r2SCAN run on Li7Pb2 (0001) surface in P-3m1 (remark: on (0001), O next to Li, H to Li and Pb) finished: r2SCAN activation energy for dissociation of adsorbed H2O = 0.53 eV, energy of dissociatively adsorbed H2O with adjacent fragments, using the r²SCAN functional = -1.40 eV, transition-state (TS) energy for H2O splitting at the r2SCAN level = -0.154 eV
r2SCAN run on Sc2CoIn (001) surface in P4/mmm (remark: on the Sc side of (001), nearest to Sc) finished: r2SCAN activation energy for dissociation of adsorbed H2O = 0.07 eV, transition-state (TS) energy for H2O splitting at the r2SCAN level = -0.762 eV
r2SCAN run on La2Ir3Sn5 (101) surface in Ibam (remark: on (101), O next to La, H to Ir and La) finished: r2SCAN activation energy for dissociation of adsorbed H2O = 0.61 eV, energy of dissociatively adsorbed H2O with adjacent fragments, using the r²SCAN functional = -0.80 eV, transition-state (TS) energy for H2O splitting at the r2SCAN level = -0.206 eV
r2SCAN run on NpSc5Ru6 (010) surface in Cmmm (remark: on (010), O next to Sc, H to Ru and Sc) finished: r2SCAN activation energy for dissociation of adsorbed H2O = 0.18 eV, transition-state (TS) energy for H2O splitting at the r2SCAN level = -0.732 eV
r2SCAN run on Mn5Fe (010) surface in Cmmm (remark: on (010), nearest to Mn) finished: r2SCAN activation energy for dissociation of adsorbed H2O = 0.39 eV, transition-state (TS) energy for H2O splitting at the r2SCAN level = -0.027 eV
r2SCAN run on Ni5Ir4 in I4/mmm, (301) surface (remark: on (301), next to Ir) finished: r2SCAN activation energy for dissociation of adsorbed H2O = 0.72 eV, r2SCAN activation energy for H2O dissociation from the gas phase = 0.15 eV, transition-state (TS) energy for H2O splitting at the r2SCAN level = 0.152 eV
r2SCAN run on CrB-type tantalum monoboride (111) surface (remark: on (111), O next to Ta, H to B and Ta) finished: r2SCAN activation energy for dissociation of adsorbed H2O = 0.42 eV, energy of dissociatively adsorbed H2O with adjacent fragments, using the r²SCAN functional = -1.98 eV, transition-state (TS) energy for H2O splitting at the r2SCAN level = -0.637 eV
r2SCAN run on Hg3Tl (111) surface in Pm-3m (remark: on (111), O next to Hg and Tl, H to Hg) finished: r2SCAN activation energy for dissociation of adsorbed H2O = 2.05 eV, r2SCAN activation energy for H2O dissociation from the gas phase = 1.85 eV, energy of dissociatively adsorbed H2O with adjacent fragments, using the r²SCAN functional = 1.47 eV, transition-state (TS) energy for H2O splitting at the r2SCAN level = 1.849 eV
r2SCAN run on Y5AsTe4 (001) surface in I4/mmm (remark: on the second side of (001), next to Y) finished: r2SCAN activation energy for dissociation of adsorbed H2O = 1.57 eV, r2SCAN activation energy for H2O dissociation from the gas phase = 0.94 eV, energy of dissociatively adsorbed H2O with adjacent fragments, using the r²SCAN functional = -1.18 eV, transition-state (TS) energy for H2O splitting at the r2SCAN level = 0.936 eV
r2SCAN run on ScIn2 (131) surface in Cmmm (remark: on (131), O next to Sc, H to In and Sc) finished: r2SCAN activation energy for dissociation of adsorbed H2O = 0.46 eV, transition-state (TS) energy for H2O splitting at the r2SCAN level = -0.399 eV
r2SCAN run on Fe2CoAl in Immm, (112) surface (remark: on (112), O next to Fe, H to Co and Fe) finished: r2SCAN activation energy for dissociation of adsorbed H2O = 0.64 eV, r2SCAN activation energy for H2O dissociation from the gas phase = 0.09 eV, transition-state (TS) energy for H2O splitting at the r2SCAN level = 0.094 eV
r2SCAN run on Ti3N2 in R-3c, (11-23) surface (remark: on (11−23), O nearest to Ti, H to N) finished: r2SCAN activation energy for dissociation of adsorbed H2O = 0.01 eV, transition-state (TS) energy for H2O splitting at the r2SCAN level = -1.361 eV
r2SCAN run on Hf2NbIn in P4/mmm, (001) surface (remark: on the Hf side of (001), next to Hf) finished: r2SCAN activation energy for dissociation of adsorbed H2O = 0.14 eV
r2SCAN run on L21 Co2FeSn (110) surface (remark: on (110), next to Co and Fe) finished: r2SCAN activation energy for dissociation of adsorbed H2O = 0.55 eV, r2SCAN activation energy for H2O dissociation from the gas phase = 0.15 eV, energy of dissociatively adsorbed H2O with adjacent fragments, using the r²SCAN functional = -0.91 eV, transition-state (TS) energy for H2O splitting at the r2SCAN level = 0.154 eV
r2SCAN run on La4YTe7 (001) surface in C2/m (remark: on the second side of (001), O next to La, H to La and Te) finished: r2SCAN activation energy for dissociation of adsorbed H2O = 0.89 eV, transition-state (TS) energy for H2O splitting at the r2SCAN level = -0.087 eV
r2SCAN run on BaCdSn3 (100) surface in I4mm (remark: on (100), O next to Ba, H to Ba and Sn) finished: r2SCAN activation energy for dissociation of adsorbed H2O = 0.95 eV, r2SCAN activation energy for H2O dissociation from the gas phase = 0.31 eV, transition-state (TS) energy for H2O splitting at the r2SCAN level = 0.308 eV
r2SCAN run on Zr3Ru3Ge2B (11-21) surface in P-62m (remark: on the RuB side of (11−21), O next to Zr, H to Ru and Zr) finished: r2SCAN activation energy for dissociation of adsorbed H2O = 0.32 eV, energy of dissociatively adsorbed H2O with adjacent fragments, using the r²SCAN functional = -2.37 eV, transition-state (TS) energy for H2O splitting at the r2SCAN level = -0.673 eV
r2SCAN run on dinickel nitride (Ni2N) in P4/mmm, (110)-oriented surface (remark: on (110), O next to Ni, H to N and Ni) finished: r2SCAN activation energy for dissociation of adsorbed H2O = 0.75 eV, r2SCAN activation energy for H2O dissociation from the gas phase = 0.18 eV, transition-state (TS) energy for H2O splitting at the r2SCAN level = 0.184 eV
r2SCAN run on TiV2N (001) surface in P4/nmm (remark: on (001), O next to Ti, H to N and Ti) finished: r2SCAN activation energy for dissociation of adsorbed H2O = 0.41 eV, transition-state (TS) energy for H2O splitting at the r2SCAN level = -0.184 eV
r2SCAN run on TiNbC2 (10-14) surface in R-3m (remark: on (10−14), O next to Nb, H to C and Nb) finished: r2SCAN activation energy for dissociation of adsorbed H2O = 0.61 eV, r2SCAN activation energy for H2O dissociation from the gas phase = 0.01 eV, transition-state (TS) energy for H2O splitting at the r2SCAN level = 0.015 eV
r2SCAN run on CaZr2Rh3 in P4/mmm, (001) surface (remark: on (001), O next to Ca, H to Ca and Rh) finished: r2SCAN activation energy for dissociation of adsorbed H2O = 0.40 eV, transition-state (TS) energy for H2O splitting at the r2SCAN level = -0.379 eV
r2SCAN run on Pd5Se2 in C2/c, (111) surface (remark: on (111), next to Pd) finished: r2SCAN activation energy for dissociation of adsorbed H2O = 1.70 eV, r2SCAN activation energy for H2O dissociation from the gas phase = 1.24 eV, energy of dissociatively adsorbed H2O with adjacent fragments, using the r²SCAN functional = 0.99 eV, transition-state (TS) energy for H2O splitting at the r2SCAN level = 1.244 eV
r2SCAN run on Rh3CuAl2 (110) surface in P4/mmm (remark: on (110), O next to Al, H to Rh) finished: r2SCAN activation energy for dissociation of adsorbed H2O = 0.39 eV, transition-state (TS) energy for H2O splitting at the r2SCAN level = -0.047 eV
r2SCAN run on Hf2TiN (0001) surface in P6_3/mmc (remark: on the Hf side of (0001), nearest to Hf) finished: r2SCAN activation energy for dissociation of adsorbed H2O = 0.18 eV, transition-state (TS) energy for H2O splitting at the r2SCAN level = -0.702 eV